iodine pentoxide [Cm, #8]
functional: r2SCAN meta-GGA
total magnetic moment per atom: 0.00 μB/atom

CuIn2 [Fm-3m, #225]
functional: DFT (PBEsol)
total magnetic moment per atom: 0.00 μB/atom

cobalt antimony sulfide [P213, #198]
functional: r2SCAN meta-GGA
total magnetic moment per atom: 0.00 μB/atom

YPt2Pb [P63/mmc, #194]
functional: r2SCAN meta-GGA
total magnetic moment per atom: 0.00 μB/atom